Simulation summary

formula, space group, method, position of the strongest infrared absorption band [cm⁻¹], intensity of the strongest IR band [km/mol], sum of IR intensities [km/mol], highest polar LO phonon frequency [cm⁻¹]
BaYSe2F, P4/mmm, r²SCAN+rVV10 and r²SCAN, 441, 501, 1806, 492
GaSe2, P1, r²SCAN+rVV10 and r²SCAN, 219, 134, 609, 305
zinc-blende MgSe, F-43m, r²SCAN+rVV10 and r²SCAN, 277, 561, 561, 345
GaRuSbO6, P42nm, r²SCAN and HSE06, 482, 2697, 8926, 783
Y(BH4)3, Fm-3c, DFT (r2SCAN), 2383, 4624, 9235, 2423
GaMoO3, C2/c, r²SCAN+U and HSE06, 620, 567, 3376, 806
BaNb2N4, Cc, DFT (r2SCAN), 653, 3064, 14474, 927
pyrochlore Ho2Ti2O7, -, DFT (r2SCAN), 369, 4905, 18870, 728
Ca4Al3CrSiBO14, P1, r²SCAN+U and HSE06, 732, 1399, 17097, 1109
Lu2ZnO4, C2/m, DFT (r2SCAN), 270, 645, 4447, 753
YIn3S6, P21/m, DFT (r2SCAN), 179, 1221, 5145, 345
BaS3, P-421m, r²SCAN+rVV10 and r²SCAN, 100, 143, 694, 473
CuSeO4·H2O, P-1, r²SCAN and HSE06, 3255, 1896, 6689, 3546
Ba3CaIrO6, R-3c, PBEsol+U, 492, 1561, 7607, 564
Cs2Pt3Se4, Fmmm, r²SCAN+rVV10 and r²SCAN, 207, 67.2, 291, 225
SrLaAgTe2Se, Cmcm, r²SCAN+rVV10 and r²SCAN, 116, 250, 1137, 177
CaZn2Ti2O7, Imm2, DFT (r2SCAN), 354, 3292, 13426, 833
K2Nd2IrO7, R-3c, r²SCAN and HSE06, 374, 2650, 9717, 695
C4H6CuO5, Pmn21, r²SCAN+rVV10 and HSE06, 1568, 1423, 7017, 3613
ilmenite-type MgSnO3, R-3, DFT (r2SCAN), 344, 947, 3223, 693
Sr2Ti6O11N2, Cm, DFT (r2SCAN), 600, 5473, 38741, 1039
Ba3MoO6, P21/c, DFT (r2SCAN), 318, 1516, 12685, 668
K4Ru2OCl10, I4/mmm, r²SCAN+rVV10 and r²SCAN, 319, 525, 1962, 958
ZnScInSe3, Cmcm, r²SCAN+rVV10 and r²SCAN, 169, 730, 2242, 285
LiInW2O8, C2/c, DFT (r2SCAN), 781, 2128, 11757, 930
ZrV2O7, Pa-3, DFT (r2SCAN), 793, 10957, 20273, 1027
AuOF, R-3, DFT (r2SCAN), 664, 162, 635, 682
orthorhombic Lu2Mo3O12, -, DFT (r2SCAN), 835, 4324, 15440, 996
CuFeSe2, P-42m, r²SCAN and PBEsol+U, 248, 394, 560, 265
V2Se9, C2/c, r²SCAN+rVV10 and PBEsol+U, 87, 146, 589, 345
SrCaSi, Pnma, DFT (r2SCAN), 221, 481, 2012, 277
CuU3O10, P-1, r²SCAN and HSE06, 558, 2560, 15390, 934